Simulation summary

When CdI2-type PtSe2 is calculated with PBE+D3(BJ), the incompressibility is 70 GPa.
When Al2RuBiO6 [No. 146] is calculated with SevenNet-l3i5 (machine-learned potential), the incompressibility is 163 GPa.
When Cu5Ni3 [No. 8] is calculated with MACE-MPA-0 (machine-learned potential), the incompressibility is 150 GPa.
We ran PET-OMat-S (machine-learned potential) on Ag2Li [No. 164] and found that its incompressibility is 57 GPa.